First-principles data

HfTa$_{5}$N$_{6}$ (#12) by DFT-PBE → ΔE$_{f}$ -1.0 eV per atom
ordered Sn$_{0.25}$Si$_{0.5}$Ge$_{0.25}$ (#42) by DFT-PBEsol → ΔE$_{f}$ 0.2 eV per atom
Cd2NF (R-3m) by DFT (LDA) → ΔE$_{f}$ -0.8 eV per atom
Ta$_{3}$AlCN$_{3}$ (#25) by DFT-r2SCAN → ΔE$_{f}$ -0.9 eV per atom
Zr3C2N (Immm) by LAK (remark: doubtful: it includes the strain energy of another functional's geometry) → ΔE$_{f}$ -1.3 eV per atom
layered LiNbO$_{2}$ by r2SCAN+D3(BJ)-ATM (remark: doubtful: it includes the strain energy of another functional's geometry) → ΔE$_{f}$ -2.6 eV per atom
ordered Mg$_{0.75}$Cd$_{0.25}$S$_{0.25}$Se$_{0.25}$Te$_{0.5}$ (#25) by PET-MAD-S 1.6+D3(BJ) (machine-learned potential) → ΔE$_{f}$ -1.1 eV per atom
CuSnO$_{2}$ (#99), two-dimensional (2D) nanosheet, 1-layer-thick film by SevenNet-l3i5 (machine-learned potential) (remark: doubtful: it includes the strain energy of another functional's geometry) → ΔE$_{f}$ -0.8 eV per atom
ordered In$_{0.125}$Ga$_{0.125}$Al$_{0.75}$P$_{0.75}$As$_{0.25}$ (#8) by DFT-PBE (remark: doubtful: it includes the strain energy of another functional's geometry) → ΔE$_{f}$ -0.5 eV per atom
Al$_{3}$P$_{2}$As (#156) by DFT-PBEsol → ΔE$_{f}$ -0.5 eV per atom
CoNiCu (#12) by DFT-PBEsol → ΔE$_{f}$ 0.1 eV per atom
Th$_{2}$Ga (#140) by DFT-r2SCAN → ΔE$_{f}$ -0.4 eV per atom